First-principles data

trigonal Zr9C6As4 (#164) | r2SCAN | resistivity times mean free path 20.3 10⁻¹⁶ Ω m² | resistivity times mean free path, along the best axis 14.9 10⁻¹⁶ Ω m² | resistivity times mean free path, along the worst axis 75.2 10⁻¹⁶ Ω m² | spin polarisation of the current, negative for the minority spin 0.00 %
cubic Ba2AuBi (#225) | r2SCAN+rVV10 | volume 35 Å³ per atom
tetragonal Li31MnO8SCl15 (#99) | PBE0 | calculated band gap 5.4 eV
InVO4 (Cmcm), (011) surface | r2SCAN | adsorption energy of whole H2 in r2SCAN -0.18 eV
monoclinic HgTiO3 (mercury titanate) (#15) | r2SCAN | net moment 0.0 μB per atom
Fe8Ga (C2/m), (311) surface | r2SCAN | surface energy 2.3 J/m²
cubic Sr2CuVO6 (210) surface (#225) | r2SCAN | ionization potential 5.5 eV
cubic B7AsO12 (#198) | r2SCAN | volume 16 Å³ per atom